DFT results

reaction TiBr4* + SiH3* → TiBr3* + SiH3Br* on Si-terminated C49-TiSi2(021) (axes a < c < b) by harmonic transition-state theory on optB88-vdW//rev-vdW-DF2 (remark: the same calculation in rev-vdW-DF2 missed its lab check on barriers; the surface itself rearranges; the barrier may be too low, as DFT didn't follow the whole path; DFT didn't follow the whole path) => log10 of the backward rate constant in s⁻¹ (300 °C, per site at unit coverages) 5.8
Zr(NMe2)4 adsorbed on Si(100)-(2×1), with one Cl on each dimer atom, not dissociated, surface concentration 0.85E14 cm-2 by rev-vdW-DF2//r2SCAN+rVV10 (remark: not checked against measurements; the gap nearly closes, so it's sensitive to the cell and method; at best metastable, as a reacted form is lower in r2SCAN+rVV10) => adsorption energy (negative if bound) -0.56 eV
the aqueous cleavage of the Ge-O bond of Ge(OH)3-OGeH3 (a cluster model of GeO2) by H2O2 (keeping its O-O bond), 3 further explicit waters, etchant at 1 mol/L, associative path by PBE0-D3(BJ)/SMD//B3LYP-D4 (remark: this method missed its lab check) => Gibbs energy of the product complex relative to the separated reactants (25 °C) 34.2 kJ/mol
TiO2 in the rutile structure with S occupying 1 of the O sites in 8 formula units, stress-free, space group Cm by HSE06 on r2SCAN+rVV10 geometries (remark: not checked against measurements) => calculated band gap 2.69 eV
the aqueous equilibrium [Pt(H2O)4]²⁺ + C3H4N2 ⇌ [Pt(C3H4N2)(H2O)3]²⁺ + H2O, ligand, in any protonation state: pyrazole by DLPNO-CCSD(T)/CBS//B3LYP-D4 plus ωB97M-V/SMD solvation with no outer waters (remark: the same calculation in ωB97M-V/SMD missed its lab check; the method's mean absolute error on like measurements is 9.5 log units) => log10 of the binding constant at 25 °C 13.5
underdense amorphous InGaZnO4 of density 4.75 g/cm³, In atom (bonded to 5 O; 3.41 Å from the defect) at interstitial H (charge +1; as a hydroxyl; nearest metals Ga at 2.5 Å, In at 2.8 Å, In at 2.9 Å, In at 3.0 Å and In at 3.0 Å) by HSE06 on r2SCAN geometries (remark: such values missed their lab check, which had only other elements; a learned potential made the glass; includes a lasting rearrangement of the glass) => quadrupole coupling C_Q of ¹¹⁵In -189 MHz
a free-standing (001) film of 6 cation layers cut from polar orthorhombic (Pca21) ZrO2, polar axis c, 1×2 cell, with 2 × (OH⁻ added on the positive face and H⁺ added on the negative face), doped with 2 N for O and 1 O vacancy per 53 Å² cell, dopants in the outermost cation layer at the polarization's positive face by r2SCAN on r2SCAN+rVV10 geometries (remark: not checked against measurements; includes a lasting rearrangement of the host; sensitive to the arrangement of H) => change on doping in the vacuum-level step (polarization's positive face minus polarization's negative face) 0.61 eV
H-Ge(111) surface with each top Ge atom singly terminated, etch step (*Ge)3GeH + HCl(g) → (*Ge)2GeHCl + *GeH (HCl breaking the Ge-Ge back bond), lateral cell size: 1.25 nm² by r2SCAN+rVV10 (remark: its k-points omit Γ, so the gap may be too wide) => calculated gap of the thin slab with its surface states (before the step) 1.49 eV, calculated gap of the thin slab with its surface states (at the transition state) 1.30 eV, calculated gap of the thin slab with its surface states (with the products adsorbed) 1.54 eV
clean Si(001)-2×1, with one Ga atom just under the site, reaction SiH4(g) → SiH3* + H* (dissociative adsorption) at the two atoms of one dimer (bare Si and bare Si), 2.36 nm² cell by transition-state theory on r2SCAN+rVV10 (remark: this method missed its lab check on barriers) => log10 of the rate of crossing the barrier in s⁻¹ (from the gas at 1 Torr, per free site, 400 °C) 3.2, log10 of the rate of crossing the barrier in s⁻¹ (from the gas at 1 Torr, per free site, 600 °C) 3.2, log10 of the rate of crossing the barrier in s⁻¹ (from the gas at 1 Torr, per free site, 800 °C) 3.2, log10 of the rate of crossing the barrier in s⁻¹ (from the gas at 1 Torr, per free site, 1000 °C) 3.2, log10 of the rate constant of crossing the barrier in s⁻¹ (from the adsorbed state, 400 °C) 9.9, log10 of the rate constant of crossing the barrier in s⁻¹ (from the adsorbed state, 600 °C) 10.3
5-atom In cluster on a single sheet of h-BN, not reacted with the substrate by rev-vdW-DF2 (remark: the same calculation in r2SCAN+rVV10 missed its lab check) => energy of the heaped or upright form less the flat-lying form 0.03 eV
As2 Mo1 (#12), r²SCAN geometry, b < c < a setting by HSE => mean Fermi velocity 4.72 ×10⁵ m/s
distorted cubic TaN(100) without adsorbates, O atom (bonded to H and C, and to Ta of the surface; donating an H bond to O) of intact adsorbed hexafluoroacetylacetone (enol), θ = 0.65 nm⁻² by r2SCAN on r2SCAN+rVV10 geometries (remark: the thin slab distorts; the surface is metastable, as it has a lower form) => Bader charge of O (ground state) -1.18 e, Bader charge of O (with the core hole, counting its charge) -0.77 e, adsorbate's gain of Bader electrons with the core hole (which overstates the charge transfer) 0.54